## gold silver chloride (AuAgCl6) (P312, trigonal), +1.12% shear strain between [0001] and [1-100]
HSE06 results
theoretical smallest direct gap: 0.933 eV

## strontium lanthanum tin oxide (SrLa2SnO6) (R-3, rhombohedral)
PBEsol results
theoretical smallest direct gap: 4.221 eV

## K4IBrCl2F4 (Amm2, orthorhombic)
HSE06 results
theoretical smallest direct gap: 3.369 eV

## ordered Sc0.5In0.25Al0.25N (C2/m, monoclinic), -2.4% uniaxial strain along [100], other dimensions held
B1WC results
theoretical smallest direct gap: 3.036 eV